r²SCAN+rVV10 gives a surface Si atom (bonded to 3 Si, and to Ga of the adsorbate; 0.2 Å below the adsorbate-free surface's top heavy atom) beside intact adsorbed GaEt3 on bare Si(100) p(2×2) surface with tilted dimers (coverage 0.85 × 10¹⁴ cm⁻²) (remark: at best metastable, as a reacted form is lower) a r(Si-Si) of 2.36 Å and a substrate–adsorbate bond distance d(Si–Ga) of 2.51 Å.
harmonic transition-state theory on rev-vdW-DF2 predicts that the reaction Mo(NH2)F5* → Mo(HF)(NH)F4* on Mo/N-terminated β-Mo2N(001) (remark: this method missed its lab check on barriers; only an estimate, as no saddle converged; further bonds break past the saddle) has a log10 of the rate constant of the forward reaction in s⁻¹ at 200 °C of 2.5, a log10 of the rate constant of the forward reaction in s⁻¹ at 300 °C of 4.6 and a log10 of the rate constant of the forward reaction in s⁻¹ at 400 °C of 6.0.
harmonic transition-state theory on RPBE//rev-vdW-DF2 predicts that the splitting of adsorbed Al(CH3CH(CH2)CH3)F2 into surface-bound Al(CH3CH(CH2)CH3)F and one fluorine adatom on the Al/Ni-terminated (110) face of NiAl (remark: no saddle was found on the path) has a log10 of the rate constant of the forward reaction in s⁻¹ at 200 °C of 7.5, a log10 of the rate constant of the forward reaction in s⁻¹ at 300 °C of 8.7, a log10 of the rate constant of the forward reaction in s⁻¹ at 400 °C of 9.6, a log10 of the reverse rate constant in s⁻¹ at 300 °C, per site at unit coverages of 13.1 and a log10 of the reactive sticking probability at 300 °C of -2.2.
HSE06 on r²SCAN geometries gives slip by 1/2[1-10] on (111) in BN (F-43m) (in the shuffle set, with 2×10²⁰ free electrons per cm³) (remark: not checked against measurements) an unstable SFE with out-of-plane relaxation only of 7659 mJ/m².
LAK on r²SCAN geometries gives an O atom (neighbours Ga at 1.87 Å (which has 3 O), Ga at 1.90 Å (5 O), Ga at 1.96 Å (5 O); 3.82 Å from the defect) at an O vacancy holding one H (charge -1; as H on metal; the missing O was bonded to 1 In and 2 Ga; nearest metals Ga at 2.0 Å, In at 2.1 Å, Ga at 2.2 Å, Ga at 2.6 Å and Ga at 3.4 Å) in amorphous In-Ga-Zn oxide (In:Ga:Zn = 2:3:1) (remark: such values missed their lab check; a learned potential made the glass; it may ionize in a larger cell; metals trap two of the electrons, and in HSE06 such forms are almost never as stable as charge +1) a ¹⁷O NMR quadrupolar coupling parameter C_Q of 2.94 MHz and an EFG asymmetry parameter η of 0.75.
r²SCAN+rVV10 predicts that zinc blende Al0.83Sc0.17N with Gd on 16.7% of the cation sites (stress-free, one quasi-random Al32Sc8Gd8N48 cell) has an ECN of N of 3.6 and an average bond distance of N to its bonded neighbors of 1.963 Å.
r²SCAN-D4//ωB97X-D3(BJ) predicts that the gas-phase ion-pair formation e⁻ + Ti(NHMe)(OMe)3 → Ti(OMe)3⁻ + NHMe⁺ (rearranged) + e⁻ (remark: not checked against measurements) has a thermodynamic energy threshold E_thr at 0 K of 9.46 eV.
RPBE on r²SCAN+rVV10 geometries predicts that a single Re adatom on suspended graphene with a tetravacancy made by removing one C atom and its three neighbours, each of its 6 edge atoms terminated by one H (remark: the same calculation in r2SCAN+rVV10 missed its lab check; a lower state that displaces an atom of the sheet isn't counted) has a relative energy of the deepest site (zero: adatom on pristine sheet) of -1.83 eV.